{"formula": "solid Sr(C5Me5)2(thf)2", "case": "molecular crystal, space group C2/c, 4 formula units per primitive cell", "xc": "rev-vdW-DF2", "mean distance between bonded strontium and oxygen atoms [Å]": 2.595, "mean distance between bonded strontium and carbon atoms [Å]": 2.862, "shortest intermolecular C···H distance [Å]": 2.38, "minimum intermolecular H–H distance [Å]": 2.17, "minimum intermolecular C–C distance [Å]": 3.37}